Calculated properties

Calculations on ScInTe3 (P3m1) with r2SCAN+rVV10 yield a K0 of 29 GPa.
Calculations on Rh5Pt2 (C2/m, No. 12) with r²SCAN yield a K0 of 280 GPa.
With r²SCAN, we obtain for HfNbGe (Pnma, No. 62) a K0 of 162 GPa.
Experimentally, CaSe (Fm-3m) has a bulk modulus of 51 GPa. With r2SCAN+rVV10, we obtain for CaSe (F-43m, No. 216) a K0 of 36 GPa.
Calculations on Sc5Ru (C2/m, No. 12) with r2SCAN+rVV10 yield a K0 of 69 GPa.
Calculations on RbNa2Ag3P2 (R-3m) with r2SCAN+rVV10 yield a K0 of 37 GPa.
Calculations on Mn7InN2 (P4/mmm, No. 123) with r2SCAN+rVV10 yield a K0 of 113 GPa.
With r²SCAN, we obtain for LaYCu3 (Cmcm, No. 63) a K0 of 54 GPa.
With r²SCAN, we obtain for Pd15PtBi4 (P4/mmm) a K0 of 148 GPa.
With r²SCAN, we obtain for Hf24PbSi15 (Imm2, No. 44) a K0 of 147 GPa.
Calculations on AgBi2Te4 (R-3m, No. 166) with r2SCAN+rVV10 yield a K0 of 41 GPa.
With r²SCAN, we obtain for MgGaF5 (C2221, No. 20) a K0 of 89 GPa.
Calculations on Ho5CoBi2 (Pnma, No. 62) with r2SCAN+rVV10 yield a K0 of 62 GPa.
With r²SCAN, we obtain for Cu2Au5In (P4/mmm, No. 123) a K0 of 138 GPa.
With r²SCAN, we obtain for TiCuAl (Amm2, No. 38) a K0 of 133 GPa.
Calculations on Fe6CoAl (R3m, No. 160) with r²SCAN yield a K0 of 173 GPa.
With r2SCAN+rVV10, we obtain for Cu8Ga (I4/mmm, No. 139) a K0 of 165 GPa.
With r2SCAN+rVV10, we obtain for Mg2VN3 (Cmc21, No. 36) a K0 of 135 GPa.
With r²SCAN, we obtain for Ni4Si (I4/m, No. 87) a K0 of 241 GPa.
As measured, Sn3N4 (Fd-3m) has a bulk modulus of 149 GPa (γ, spinel, equation of state). Calculations on spinel Sn3N4 with r²SCAN yield a K0 of 187 GPa.
Calculations on Na2NiO2 (Cmc21, No. 36) with r2SCAN+U yield a K0 of 83 GPa.
Calculations on La3MoO6 (R-3, No. 148) with r2SCAN+U yield a K0 of 124 GPa.
Calculations on YCoBN (P4/nmm, No. 129) with r²SCAN yield a K0 of 207 GPa.
Calculations on MgMn6Sn6 (P6/mmm, No. 191) with r²SCAN yield a K0 of 63 GPa.
Calculations on Hf2Se (P63/mmc) with r²SCAN yield a K0 of 124 GPa.
Calculations on AgZn2InTe4 (I-42m, No. 121) with r2SCAN+rVV10 yield a K0 of 48 GPa.
With r²SCAN, we obtain for Th3Pd12Hg (Im-3m, No. 229) a K0 of 148 GPa.
Calculations on Nb4W2Mo3 (I4/mmm, No. 139) with r²SCAN yield a K0 of 239 GPa.
With r2SCAN+rVV10, we obtain for ordered ZnTe0.8Se0.2 (I-4, No. 82) a K0 of 55 GPa.
With r2SCAN+U, we obtain for Na2Ni3O5 (C2/m, No. 12) a K0 of 132 GPa.
Calculations on Th2Cu2In (Cmmm, No. 65) with GGA-PBEsol yield a K0 of 87 GPa.
Calculations on GeAsSe (Pnna, No. 52) with r2SCAN+rVV10 yield a K0 of 28 GPa.